Crystal & Functional & Result \\
\hline
vertical MoSi₂N₄/SnS heterostructure of monolayers & HSE06 with r2SCAN's spin-orbit shift & theoretical band gap of the bottom layer 2.13 eV; theoretical band gap of the top layer 2.40 eV \\
tetragonal RbN₃(100)/monoclinic BiVO₄(110) & r2SCAN+rVV10 with HSE06 band edges & VBM of the film relative to the substrate 0.391 eV; CBM of the film relative to the substrate 2.81 eV \\